| Crystal | Symmetry | System | Functional | Remark | Result |
|---|---|---|---|---|---|
| SrSiSn3 | Fmm2 | - | PBEsol | doubtful | density of states within about 0.2 eV of the Fermi level 0.382 states/eV per atom |
| Y3As2Bi | P-3m1 | -0.8% biaxial strain in the (0001) plane | r2SCAN | - | density of states within about 0.2 eV of the Fermi level 0.171 states/eV per atom; energy relative to the unstrained cell 1.435 meV/atom; mean in-plane stress, positive in tension -1.032 GPa |